Crystal & System & Method & Remark & Core-level Ni 2p3/2 binding-energy shift (relative to the substrate's own line) [eV] & Initial-state part of the Ni 2p3/2 shift (relative to the substrate's own line) [eV] & Final-state (screening) part of the Ni 2p3/2 shift (relative to the substrate's own line) [eV] \\
\hline
bare Pnma-NiSi(010) (shortest cell edge along b) & surface Ni atom (bonded to 4 Si, and to N of the adsorbate; 0.7 Å above the adsorbate-free surface's top heavy atom) beside intact adsorbed Ta(NtBu)(NEt2)3, adsorbed at an areal density of 0.44/nm² & r2SCAN ΔSCF on r2SCAN+rVV10 geometries & its lab check passed, but had no case like this; the thin slab distorts; the surface is metastable, as it has a lower form & -0.69 & -0.62 & -0.07 \\